Calculated properties

## KNbO3 in R-3
r2SCAN, on the structure from HSE06 results
high-frequency dielectric constant calculated with r2SCAN: 3.54
experimental value: KNbO3 (Amm2): electronic permittivity = 4.5 (single crystal, at 1060 nm, square of refractive index at 1.06 um)

## LiPb3BiO5 (lithium lead bismuth oxide) in No. 8
r2SCAN, on the structure from HSE06 results
high-frequency dielectric constant calculated with r2SCAN: 4.36

## stibioclaudetite (SbAsO3)
r2SCAN, on the structure from HSE06+D3 results
high-frequency dielectric constant calculated with r2SCAN: 4.30

## K2TiAs2O6 in R-3m
r2SCAN, on the structure from r2SCAN results
high-frequency dielectric constant calculated with r2SCAN: 4.02